Ge2Nb2Ti (space group #127), (100) surface plane, 13.5 Å slab / vdW-DF3-opt2 (remark: doubtful: it includes the strain energy of another functional's geometry) / surface energy: 2.62 J/m²
Pd2YZn4 (space group #136), (100) surface plane, 3.7 Å slab / LDA (remark: doubtful: it includes the strain energy of another functional's geometry) / surface energy: 1.61 J/m²
Cd2HgSeTe2 (space group #8), (010) surface plane, 9.0 Å slab / N12-SX (remark: doubtful: it includes the strain energy of another functional's geometry) / surface energy: 0.18 J/m²
O3SeSr (space group #62), (100) surface plane, 18.7 Å slab / LDA (remark: doubtful: it includes the strain energy of another functional's geometry) / surface energy: 0.39 J/m²
TiW6 (space group R-3), (11-20) surface, 11.8 Å film / PET-OMAD-S (machine-learned potential) / surface energy: 3.66 J/m²
Hf3N4Zr2 (space group #12), (110) surface plane, 6.0 Å slab / r²SCAN / surface energy: 2.65 J/m²
Ba3Ge4Pd2 (space group #12), (110) surface plane, 15.9 Å slab / PBEsol / surface energy: 0.81 J/m²
KSbZn (space group #187), (11-20) surface plane, 6.7 Å slab / PBEsol / surface energy: 0.48 J/m²